First-principles data

With r2SCAN+rVV10, we obtain for the reaction O-H* + HfCp(NMe2)3 → O-Hf(C5H5)(NMe2)2* + HNMe2 (HfCp(NMe2)3 = (cyclopentadienyl)tris(dimethylamido)hafnium) on amorphous HfO$_{2}$ with 6.7 OH/nm² (A = 1.19 nm² per cell) (remark: one patch of a glass that a learned potential made) a length of the new Hf-O bond in the product of 2.20 Å.

With r2SCAN+rVV10, we obtain for the reaction O-Hf(C5H5)(NMe2)2* + H2O → O-Hf(C5H5)(NMe2)(OH)* + HNMe2 (co-reactant's ligand exchange; following O-H* + HfCp(NMe2)3 → O-Hf(C5H5)(NMe2)2* + HNMe2; the grafted Hf is bonded to one O of the surface) on α-cristobalite SiO2(101) with 4.9 single silanols per nm² (1.63 nm² cell) a Hf-O bond length of the newly formed bond in the product of 1.95 Å and a H-O bond length of the newly formed bond in the product of 0.98 Å.

Calculations on the reaction O-H* + Hf(OiPr)4 → O-Hf(OiPr)3* + iPrOH (Hf(OiPr)4 = tetraisopropoxohafnium) on amorphous Al$_{2}$O$_{3}$ with 7.2 OH/nm² (A = 2.22 nm² per cell) with r2SCAN+rVV10 (remark: one patch of a glass that a learned potential made; the slab has a lower form) yield a length of the new Hf-O bond in the product of 2.03 Å.

Calculations on the reaction Hf(NMe2)4 → Hf(NMe2)3* + NMe2* (dissociative adsorption) on bare rutile TiO2(110) (A = 1.15 nm² per surface cell) with r2SCAN+rVV10 (remark: sensitive to the slab's thickness) yield a Hf-O bond length of the newly formed bond in the product of 2.15 Å and a N-Ti bond length of the newly formed bond in the product of 1.88 Å.

With r2SCAN+rVV10, we obtain for the etch step (*N)2(*NH)HfF + H2O(g) → (*N)2HfF(OH)···*NH2 (H2O adding across the Hf-N back bond (to *NH); Hf in place of the reacting Si atom; the site also has a dative bond to *NH) on β-Si$_{3}$N$_{4}$(0001) surface with 6.0 NH$_{2}$ groups and 6.0 NH groups per nm² (simulation cell of 1.50 nm²) a length of the newly formed Hf–O bond in the product of 2.06 Å and a length of the newly formed N–H bond in the product of 1.02 Å.

With r2SCAN+rVV10, we obtain for the reaction O-H* + HfCp(NMe2)3 → O-Hf(C5H5)(NMe2)2* + HNMe2 (first ligand exchange) on hydroxylated monoclinic ZrO2(001), with 7.5 bridging OH per nm² (in-plane supercell area of 1.07 nm²) a length of the newly formed Hf–O bond in the product of 2.24 Å.